Simulation summary

Task: estimate the ωB97X-D3(BJ) result for gaseous VCl3(OtBu)⁺ (singlet, cation of: (tert-butoxo)trichlorovanadium).
Answer: V-Cl distance (center to ligand) 2.074 Å, V-O distance 1.608 Å, smallest Cl-V-Cl angle 110 degrees, largest Cl-V-Cl angle 111 degrees, smallest Cl-V-O angle 108 degrees and largest Cl-V-O angle 109 degrees

Q: What does DD-r2SCAN give for the Bi_Ge–C_Ge pair in diamond-cubic Ge (Fd-3m, #227) (global-minimum configuration found for each charge state)?
A: The lowest principal value of the elastic dipole (positive if it expands the crystal) (charge +1, Fermi level at the valence band top) is -4.5 eV, the middle principal value of the elastic dipole (positive if it expands the crystal) (charge +1, Fermi level at the valence band top) is -4.5 eV and the highest principal value of the elastic dipole (positive if it expands the crystal) (charge +1, Fermi level at the valence band top) is -2.1 eV.

Q: What does LDA give for a bilayer of GaSe-type GaInS2 (S-In-Ga-S from the bottom) on HfSe2 sliding from AbC AccA to AbC BaaB stacking (anion positions in capital letters, lowest plane first, strained to remove the lattice mismatch) (remark: not checked against measurements)?
A: The lattice constant is 3.667 Å, the change in the electrostatic potential step (vacuum above minus below) is -92.3 mV, the switchable 2D polarization (half the magnitude of the change in the vertical dipole per area) is 0.408 pC/m, the sliding barrier (out of AbC AccA stacking) is 25.29 meV per unit cell, the sliding barrier per area (out of AbC AccA stacking) is 2.172 meV/Å² and the sliding barrier (out of AbC BaaB stacking) is 5.21 meV per unit cell.

Q: What does r2SCAN on r2SCAN+rVV10 geometries give for a surface Co atom (bonded to 9 Co, and to Cl of the adsorbate; 0.1 Å above the adsorbate-free surface's top heavy atom; one of 2 alike) beside the adsorbed product of the step BCl3 → BCl2* + Cl* on clean Co(0001) surface (adsorbed at an areal density of 1.19/nm²) (remark: the product may have lower forms)?
A: The Bader charge of Co (ground state) is 0.11 e, the Bader charge of Co (with the core hole, counting its charge) is -0.01 e, the local spin moment of Co (ground state) is 1.84 μB and the local spin moment of Co (with the core hole) is 0.52 μB.

Task: estimate the r2SCAN+rVV10 result for the band of the antisymmetric Hf-O stretch of O bonded to four Hf (mixed with the antisymmetric Hf-O stretch of O bonded to three Hf; one mode per cell) at the reacting site after the step HfCl4 → HfCl3* + Cl* on bare monoclinic HfO2(-111) (1.3 nm² cell) (remark: such values missed their lab check in r2SCAN+rVV10; the product may have lower forms; less sure, as it couples to atoms that were held).
Answer: harmonic wavenumber 463 cm-1

Q: What does r2SCAN give for Ni_Y in cubic Y2O3 (Ia-3, #206) (6-fold O-coordinated Y site, mean distance 2.28 Å, total magnetic moment 2 μB for q = -1 and 1 μB for q = -2, metastable configuration for q = -1) (remark: such values missed their lab check)?
A: The relaxation energy (charge -1, from the geometry of charge -2) is 1.54 eV.

Q: What does r2SCAN give for a Ga atom (neighbours O at 1.87, 1.89 and 1.91 Å; nearest metal Zn at 3.00 Å; 3.12 Å from the defect) with the most spin in its sphere at an O vacancy holding one H (charge 0; as H on metal; the missing O was bonded to 3 Ga; nearest metals Ga at 1.8 Å, Ga at 2.1 Å, Ga at 2.3 Å, Zn at 2.8 Å and Ga at 3.1 Å) in amorphous 1:4:1 indium-gallium-zinc oxide (remark: not checked against measurements; a learned potential made the glass; this method's Ga and In couplings were 30 to 70% too small in two measured radicals; the isotropic part lacks core polarization; this form is never the stable one in HSE06)?
A: The isotropic ⁶⁹Ga hyperfine coupling is 4287 MHz, the principal ⁶⁹Ga hyperfine value (smallest in size) is 4207 MHz, the principal ⁶⁹Ga hyperfine value (middle in size) is 4208 MHz and the principal ⁶⁹Ga hyperfine value (largest in size) is 4447 MHz.

Task: estimate the r2SCAN+rVV10 with HSE06 band edges result for Ca on Mg's site in Mg3CdTe4 (P-43m) (an ordered alloy, with the pure elements as reservoirs) (remark: not checked against measurements).
Answer: formation energy with Fermi level in mid gap -0.89 eV and most stable charge with Fermi level in mid gap 0.00 e

Task: estimate the HSE06 on r2SCAN geometries result for an O atom (bonded to 3 Ga; 3.09 Å from the defect) at interstitial H (charge +1; as a hydroxyl; nearest metals Ga at 2.3 Å, Ga at 2.4 Å, Ga at 2.7 Å, Ga at 2.9 Å and Ga at 3.0 Å) in amorphous Ga-Zn-O with Ga:Zn = 5:1 (remark: such values missed their lab check; a learned potential made the glass).
Answer: quadrupole coupling C_Q of ¹⁷O 6.35 MHz

Task: estimate the HSE06-D3(BJ)//r2SCAN+rVV10 with a ωB97M-V cluster correction result for the etch step F2(g) → F (on a further H) + F (on the site's own Si), with the surface's Si-Si (the named bond) and Si-H parted, which frees HF, with the surface's Si-Si formed (the first reaction of F2 near the Si-Si back bond of (*Si)(*SiH)2SiF) on Si(110), with one H on each top Si atom (1.25 nm² cell) (remark: not checked against measurements).
Answer: reaction energy (from the separated reactants to the product) -6.06 eV

Q: What does r2SCAN give for Al_Ti substitutional defect in amorphous Ti42C17N41 (site-averaged) (remark: not checked against measurements; a learned potential made the glass; only 2 sites gave a value; sites were chosen for an easy hop of the host's atom)?
A: The binding energy to a neighbouring Ti vacancy (positive if they attract) is 0.20 eV and the activation energy of the vacancy hop relative to Ti's own (barrier difference less binding) is -0.54 eV.

Task: estimate the LDA result for Zn- and W-codoped o-Hf0.5Zr0.5O2 (Pca2₁), Zn at 6.25% and W at 6.25% of the cation sublattice (unstressed, one Hf14Zr14Zn2W2O64 special quasi-random structure, single-domain, long axis labelled 1, positive 3 along the polarization relative to the fluorite parent phase) (remark: not checked against measurements).
Answer: elastic constant C44 82 GPa, elastic constant C55 86 GPa and elastic constant C66 112 GPa